Computed values

monoclinic BaPb₂O₂Te (space group P2₁/m) was studied in the study of doping limits (r2SCAN+rVV10, against HSE06's band edges), where its n-type doping limit below the conduction-band bottom equals -0.02 eV and its p-type doping limit above the valence-band top equals 0.01 eV.
Within r2SCAN+U, the tetragonal MgFeGaO₄ (100) surface (space group P4₁22) is found to have a surface energy of 1.80 J/m2.
the orthorhombic Zr₃Cu₄Si₄ (011) surface (space group Immm) was studied in DFT-r2SCAN, where its work function equals 3.71 eV.
inverse spinel MgIn₂O₄ (space group Imma) was studied in DFT-r2SCAN, where its calculated band gap equals 2.01 eV.
Within DFT-r2SCAN, orthorhombic Y₂CoGe₆ (space group Cmmm) is found to have a volume of 19.2 Å³/atom.
Within r2SCAN+rVV10, rhombohedral Al4C3 (space group R-3m) is found to have a formation energy of -0.23 eV/atom. Experimentally, it has a formation enthalpy of -49.5 kcal/mol (rhombohedral).
Pb2O3 (space group P21/c) (compare: mixture) was studied in LDA against the same mixture relaxed again, where its energy in LDA above the mixture of its competing phases equals -12 meV per atom.
Ag2Al2SeS3 (space group C2) was studied in r2SCAN+rVV10, where its electrons' distance to the next band at their edge equals 0.73 eV, its holes' least distance to the next band, among the states near their edge equals 0.19 eV, its hole mass in the lightest direction equals 1.43 mₑ, its hole mass in the heaviest direction equals 2.35 mₑ, its distance from the holes' edge to the other spin's equals 0.00 eV and its holes' distance to the next band at their edge equals 0.46 eV.